Simulation summary

C₃₂H₃₀O₈S₂ (P-1) (at 1 GPa) was studied in v2-sregTM (remark: doubtful), where its directionally averaged hole effective mass (harmonic mean) equals 5.625 m_0.
Within MS2, Au₅CoNi₂ (I4/mmm) is found to have a mean density of states in a window of roughly ±0.2 eV centred on EF of 0.434 states/eV per atom, a spin polarisation of the electronic states near the Fermi level of -25.80 % and a max. atomic spin moment ms of 2.075 μB.